- K2LiBO3 (P1, triclinic), substitutional N on the O site (N(O)) (site 3 of 3), 1/18 substitution: r²SCAN net spin moment of the cell 1 μB, largest spin moment on one atom 0.473 μB
- Rb2CdPb (Cmcm), neutral Pb vacancy, 32-atom cell: HSE (remark: doubtful) net spin moment of the cell 0.000 μB
- CuAlSTe (Cc, monoclinic), substitutional Bi on the Te site (Bi(Te)), 1/8 substitution: GGA-PBEsol net spin moment of the cell 0.989 μB, largest spin moment on one atom 0.170 μB
- ZnP2O4H4 (Pmma, orthorhombic), neutral Zn vacancy defect (Vac(Zn)), 44 atoms/cell: r²SCAN+D3(BJ) net spin moment of the cell 2 μB, largest spin moment on one atom 0.315 μB
- alpha-zinc orthovanadate, substitutional P on the Zn site (P(Zn)) (site 1 of 2), 1/6 substitution: optB88-vdW+U+SOC net spin moment of the cell 3 μB, largest spin moment on one atom 1.471 μB, largest orbital moment on one atom, in size 0.037 μB
- β-vanadia, substitutional Br on the O site (Br(O)) (site 5 of 5), 1/20 substitution: DFT-LDA (remark: doubtful) net spin moment of the cell 0.183 μB, largest spin moment on one atom 0.144 μB
- In6PAs4Sb (P3m1, trigonal), substitutional Mg on the In site (Mg(In)) (site 4 of 6), 1/18 substitution: GGA-PBEsol (remark: doubtful) net spin moment of the cell 0.291 μB, largest spin moment on one atom 0.022 μB
- BaAlBO3F2 (P-62c, hexagonal), substitutional P on the O site (P(O)), 1/18 substitution: optPBE-vdW net spin moment of the cell 1 μB, largest spin moment on one atom 0.347 μB